DFT results

cubic Ba<sub>2</sub>BiTaO<sub>6</sub> [Fm-3m, No. 225] by DFT (PBEsol) => enthalpy of formation -2.6 eV per atom
orthorhombic WMo [Pmm2, No. 25], uniaxial strain ∥ [010]: -1.2% by rev-vdW-DF2 => N(E) within ~0.2 eV of E<sub>F</sub> 0.543 states/eV per atom